Computed values

Task: estimate the r2SCAN+rVV10 shifted to the HSE06 gap result for monoclinic Sn₄SiTe₆ (Cc).
Answer: calculated offset of the absorption onset above the band gap 0.12 eV, direct absorption onset at α = 10 μm⁻¹ 1.28 eV, direct contribution to the absorption coefficient at 589 nm 36 per μm and ideal PCE at 0.5 μm absorber thickness (direct transitions only) 28.2 %